* Ta3W2C5 (Immm), (010) surface, 6.6 Å film: HSE work function 3.65 eV
* tetragonal CsK3V4N8 (P-4m2): OFR2 (remark: doubtful: the cell and its end members may not have kept one structure) energy of mixing from CsVN2 and KVN2 in the Fd-3m structure -1.829 meV/atom